LAK on r2SCAN geometries predicts that an O atom (bonded to 3 In; 3.23 Å from the defect) at an O vacancy holding two H (charge 0; as two H on metals; the missing O was bonded to 3 In; nearest metals In at 1.8 Å, In at 2.2 Å, In at 2.3 Å, In at 3.1 Å and In at 3.3 Å) in indium zinc oxide (amorphous, 5 In per 1 Zn) (remark: such values missed their lab check; a learned potential made the glass; includes a lasting rearrangement of the glass) has a quadrupole coupling C_Q of ¹⁷O of 2.86 MHz. r2SCAN with semicore states gives an O atom (bonded to 1 In and 2 Ga at 1.84 to 2.23 Å) in indium gallium oxide (amorphous, 1 In per 1 Ga) (quenched structure 7, no defects) (remark: such values missed their lab check; a learned potential made the glass) a quadrupole coupling C_Q of ¹⁷O of 4.96 MHz. r2SCAN with semicore states predicts that an O atom (bonded to 2 Ga and 1 Zn at 1.81 to 2.07 Å) in amorphous In-Ga-Zn oxide (In:Ga:Zn = 1:4:1) (defect-free, quenched sample 3) (remark: such values missed their lab check; a learned potential made the glass) has a quadrupole coupling C_Q of ¹⁷O of 6.08 MHz. LAK on r2SCAN geometries gives an O atom (bonded to 2 Ga and 1 Zn; 3.19 Å from the defect) at interstitial H (charge +1; as a hydroxyl; nearest metals Ga at 2.4 Å, Ga at 2.5 Å, Ga at 2.6 Å, Zn at 2.9 Å and Zn at 3.1 Å) in amorphous Ga-Zn oxide (Ga:Zn = 1:1) (remark: such values missed their lab check; a learned potential made the glass; includes a lasting rearrangement of the glass; the sign means little, as η is near 1) a quadrupole coupling C_Q of ¹⁷O of 4.01 MHz. LAK on r2SCAN geometries predicts that an O atom (bonded to 1 Ga and 2 Zn; 3.14 Å from the defect) at an O vacancy holding one H (charge -1; as H on metal; the missing O was bonded to 4 Zn; nearest metals Zn at 1.9 Å, Zn at 2.0 Å, Zn at 2.1 Å, Zn at 2.2 Å and Zn at 3.4 Å) in gallium zinc oxide (amorphous, 1 Ga per 5 Zn) (remark: such values missed their lab check; a learned potential made the glass; it may ionize in a larger cell; metals trap two of the electrons, and in HSE06 such forms are almost never as stable as charge +1) has a quadrupole coupling C_Q of ¹⁷O of 3.41 MHz. r2SCAN meta-GGA predicts that an O atom (bonded to 1 In and 2 Ga; 3.80 Å from the defect) at an O vacancy with one H 3.6 Å away (charge -1; as H on metal; the missing O was bonded to 1 In and 2 Ga; the metals nearest to the vacant site are In at 1.5 Å, Ga at 1.7 Å, In at 2.5 Å, Ga at 3.0 Å and Ga at 3.3 Å) in indium gallium oxide (amorphous, 1 In per 2 Ga) (remark: such values missed their lab check; a learned potential made the glass; metals trap two of the electrons, and in HSE06 such forms are almost never as stable as charge +1) has a quadrupole coupling C_Q of ¹⁷O of 4.68 MHz and a field-gradient asymmetry η of 0.37. r2SCAN meta-GGA predicts that an O atom (bonded to 1 In and 2 Ga; 2.76 Å from the defect) at an O vacancy holding one H (charge +1; as H on metal; the missing O was bonded to 2 In and 1 Ga; nearest metals Ga at 1.9 Å, In at 2.1 Å, In at 2.7 Å, In at 3.3 Å and In at 3.5 Å) in indium gallium oxide (amorphous, 2 In per 1 Ga) (remark: such values missed their lab check; a learned potential made the glass) has a quadrupole coupling C_Q of ¹⁷O of 5.78 MHz and a field-gradient asymmetry η of 0.13. r2SCAN meta-GGA predicts that an O atom (bonded to 3 Ga; 3.11 Å from the defect) at an O vacancy holding one H (charge +1; as H on metal; the missing O was bonded to 3 Ga; nearest metals Ga at 1.8 Å, Ga at 2.1 Å, Ga at 2.9 Å, Ga at 3.1 Å and Ga at 3.7 Å) in gallium zinc oxide (amorphous, 5 Ga per 1 Zn) (remark: such values missed their lab check; a learned potential made the glass; includes a lasting rearrangement of the glass) has a quadrupole coupling C_Q of ¹⁷O of 5.13 MHz and a field-gradient asymmetry η of 0.31. r2SCAN meta-GGA predicts that an O atom (bonded to 1 In and 3 Zn; to 1 In and 2 Zn without the defect; 3.15 Å from the defect) at an O vacancy holding one H (charge -1; as H on metal; the missing O was bonded to 2 In and 2 Zn; nearest metals Zn at 1.8 Å, In at 1.9 Å, In at 1.9 Å, Zn at 2.5 Å and Zn at 3.1 Å) in amorphous phase of In-Ga-Zn-O with 5:1:6 cation stoichiometry (remark: such values missed their lab check; a learned potential made the glass; the structure isn't a minimum in HSE06; metals trap two of the electrons, and in HSE06 such forms are almost never as stable as charge +1) has a quadrupole coupling C_Q of ¹⁷O of 4.36 MHz and a field-gradient asymmetry η of 0.59. LAK on r2SCAN geometries gives an O atom (bonded to 2 In and 1 Ga; to 2 In, 1 Ga and 1 Zn without the defect; 3.72 Å from the defect) at interstitial H (charge -1; as a hydroxyl; nearest metals In at 2.6 Å, Ga at 2.8 Å, In at 2.9 Å, Ga at 3.0 Å and In at 3.1 Å) in amorphous In-Ga-Zn oxide (In:Ga:Zn = 2:3:1) (remark: such values missed their lab check; a learned potential made the glass; metals trap two of the electrons, and in HSE06 such forms are almost never as stable as charge +1; includes a lasting rearrangement of the glass) a quadrupole coupling C_Q of ¹⁷O of 5.19 MHz. LAK on r2SCAN geometries predicts that an O atom (bonded to 2 In and 2 Zn; 3.54 Å from the defect) at an O vacancy (charge 0; the missing O was bonded to 3 In; nearest metals In at 1.9 Å, In at 1.9 Å, In at 2.3 Å, Zn at 3.5 Å and Zn at 3.5 Å) in amorphous phase of In-Ga-Zn-O with 3:1:2 cation stoichiometry (remark: such values missed their lab check; a learned potential made the glass) has a quadrupole coupling C_Q of ¹⁷O of 3.82 MHz. HSE06 on r2SCAN geometries predicts that an O atom (bonded to 2 In, 1 Ga and 1 Zn; 3.57 Å from the defect) at an O vacancy (charge +2; the missing O was bonded to 2 In, 1 Ga and 1 Zn; nearest metals Zn at 2.2 Å, Ga at 2.3 Å, In at 2.5 Å, In at 2.5 Å and Ga at 3.2 Å) in amorphous In-Ga-Zn oxide (In:Ga:Zn = 4:1:1) (remark: such values missed their lab check; a learned potential made the glass; includes a lasting rearrangement of the glass) has a quadrupole coupling C_Q of ¹⁷O of 3.03 MHz. r2SCAN with semicore states gives an O atom (bonded to 1 In and 3 Ga at 1.93 to 2.26 Å) in amorphous phase of In-Ga-Zn-O with 1:2:1 cation stoichiometry (quenched structure 6, no defects) (remark: such values missed their lab check; a learned potential made the glass) a quadrupole coupling C_Q of ¹⁷O of 2.16 MHz. LAK on r2SCAN geometries gives an O atom (bonded to 1 In and 2 Zn; 2.64 Å from the defect) at interstitial H (charge -1; as H on metal; nearest metals Ga at 1.7 Å, In at 1.9 Å, Zn at 2.8 Å, Zn at 2.9 Å and Zn at 3.2 Å) in amorphous phase of In-Ga-Zn-O with 1:1:2 cation stoichiometry (remark: such values missed their lab check; a learned potential made the glass; usually not the lowest form at this charge) a quadrupole coupling C_Q of ¹⁷O of 3.71 MHz. HSE06 on r2SCAN geometries predicts that an O atom (bonded to 1 In and 2 Ga; 2.00 Å from the defect) at interstitial H (charge +1; as a hydroxyl; nearest metals Ga at 2.4 Å, Ga at 2.6 Å, Ga at 2.8 Å, In at 3.1 Å and Zn at 3.1 Å) in amorphous phase of In-Ga-Zn-O with 2:1:1 cation stoichiometry (remark: such values missed their lab check; a learned potential made the glass) has a quadrupole coupling C_Q of ¹⁷O of -4.10 MHz. LAK on r2SCAN geometries gives an O atom (bonded to 1 In, 1 Ga and 2 Zn; 2.98 Å from the defect) at an O vacancy with one H 3.6 Å away (charge -1; as H on metal; the missing O was bonded to 3 In; the metals nearest to the vacant site are Ga at 1.7 Å, In at 1.7 Å, In at 2.3 Å, In at 3.1 Å and In at 3.1 Å) in amorphous phase of In-Ga-Zn-O with 3:1:1 cation stoichiometry (remark: such values missed their lab check; a learned potential made the glass; it may ionize in a larger cell; metals trap two of the electrons, and in HSE06 such forms are almost never as stable as charge +1) a quadrupole coupling C_Q of ¹⁷O of -2.28 MHz. r2SCAN with semicore states predicts that an O atom (bonded to 2 In and 2 Zn at 1.97 to 2.25 Å) in amorphous In-Zn oxide (In:Zn = 1:2) (defect-free, quenched sample 6) (remark: such values missed their lab check; a learned potential made the glass) has a quadrupole coupling C_Q of ¹⁷O of 5.53 MHz. r2SCAN meta-GGA predicts that an O atom (bonded to 1 In, 1 Ga and 1 Zn; 2.57 Å from the defect) at interstitial H (charge -1; as a hydroxyl; nearest metals Ga at 2.4 Å, In at 2.5 Å, In at 2.8 Å, In at 3.0 Å and In at 3.6 Å) in amorphous phase of In-Ga-Zn-O with 3:2:1 cation stoichiometry (remark: such values missed their lab check; a learned potential made the glass; it may ionize in a larger cell; metals trap two of the electrons, and in HSE06 such forms are almost never as stable as charge +1) has a quadrupole coupling C_Q of ¹⁷O of 4.89 MHz and a field-gradient asymmetry η of 0.48. HSE06 on r2SCAN geometries predicts that an O atom (bonded to 1 In and 2 Ga; 3.89 Å from the defect) at an O vacancy with one H 3.7 Å away (charge -1; as H on metal; the missing O was bonded to 2 In and 1 Ga; the metals nearest to the vacant site are In at 2.0 Å, In at 2.0 Å, In at 3.4 Å, In at 3.4 Å and In at 3.5 Å) in indium gallium oxide (amorphous, 3 In per 1 Ga) (remark: such values missed their lab check; a learned potential made the glass; metals trap two of the electrons, and in HSE06 such forms are almost never as stable as charge +1) has a quadrupole coupling C_Q of ¹⁷O of 5.20 MHz. HSE06 on r2SCAN geometries predicts that an O atom (neighbours Zn at 2.12 Å (which has 5 O), In at 2.13 Å (6 O), In at 2.14 Å (6 O), In at 2.26 Å (4 O); 3.0 Å from the defect) at an O vacancy holding one H (charge -1; as H on metal; the missing O was bonded to 4 In; nearest metals In at 2.0 Å, In at 2.4 Å, Zn at 2.6 Å, In at 2.8 Å and In at 2.8 Å) in amorphous phase of In-Ga-Zn-O with 10:1:1 cation stoichiometry (remark: such values missed their lab check; a learned potential made the glass; it may ionize in a larger cell; metals trap two of the electrons, and in HSE06 such forms are almost never as stable as charge +1; includes a lasting rearrangement of the glass) has a quadrupole coupling C_Q of ¹⁷O of 2.83 MHz and a field-gradient asymmetry η of 0.70. HSE06 on r2SCAN geometries gives an O atom (bonded to 2 In, 1 Ga and 1 Zn; to 1 In, 1 Ga and 1 Zn without the defect; 3.04 Å from the defect) at an O vacancy with one H 3.6 Å away (charge -1; as H on metal; the missing O was bonded to 2 In and 1 Zn; the metals nearest to the vacant site are Zn at 1.4 Å, Ga at 1.5 Å, In at 2.4 Å, Zn at 2.9 Å and Zn at 3.5 Å) in amorphous phase of InGaZnO4 (3 K/ps quench) (remark: such values missed their lab check; a learned potential made the glass; metals trap two of the electrons, and in HSE06 such forms are almost never as stable as charge +1; the sign means little, as η is near 1) a quadrupole coupling C_Q of ¹⁷O of -3.49 MHz. LAK on r2SCAN geometries predicts that an O atom (bonded to 1 In and 3 Zn at 1.96 to 2.08 Å) in indium zinc oxide (amorphous, 2 In per 1 Zn) (quenched structure 8, no defects) (remark: such values missed their lab check; a learned potential made the glass) has a quadrupole coupling C_Q of ¹⁷O of -1.58 MHz. r2SCAN with semicore states predicts that an O atom (bonded to 2 Ga and 1 Zn at 1.80 to 1.92 Å) in amorphous Ga-Zn oxide (Ga:Zn = 2:1) (defect-free, quenched sample 5) (remark: such values missed their lab check; a learned potential made the glass) has a quadrupole coupling C_Q of ¹⁷O of 4.56 MHz. r2SCAN meta-GGA predicts that an O atom (neighbours Ga at 1.86 Å (which has 4 O), Zn at 2.01 Å (3 O), Zn at 2.05 Å (4 O), Zn at 2.15 Å (4 O); 2.57 Å from the defect) at an O vacancy with one H 3.9 Å away (charge -1; as H on metal; the missing O was bonded to 1 Ga and 3 Zn; the metals nearest to the vacant site are Zn at 1.5 Å, Zn at 1.6 Å, Zn at 1.8 Å, Zn at 2.0 Å and Zn at 3.3 Å) in gallium zinc oxide (amorphous, 1 Ga per 2 Zn) (remark: such values missed their lab check; a learned potential made the glass; metals trap two of the electrons, and in HSE06 such forms are almost never as stable as charge +1) has a quadrupole coupling C_Q of ¹⁷O of -2.52 MHz and a field-gradient asymmetry η of 0.22.